Q: What does PBEsol (partly with r²SCAN force constants) + T-matrix and Boltzmann transport give for Ta on C's site in 3C-SiC [F-43m] (charge +3, Ta relaxed off the site, like an interstitial beside a vacancy, no free-carrier scattering, 1e20 defects/cm³) (remark: the same calculation in r2SCAN missed its lab check on dopants that give free carriers; the defect's scattering is probably a little low)?
A: The mode-averaged phonon-defect scattering rate at ν = 2 THz is 6.3 ns⁻¹, the mode-averaged phonon-defect scattering rate at ν = 3 THz is 240 ns⁻¹, the mode-averaged phonon-defect scattering rate at ν = 4 THz is 590 ns⁻¹, the mode-averaged phonon-defect scattering rate at ν = 6 THz is 290 ns⁻¹, the mode-averaged phonon-defect scattering rate at ν = 8 THz is 210 ns⁻¹ and the mode-averaged phonon-defect scattering rate at ν = 12 THz is 240 ns⁻¹.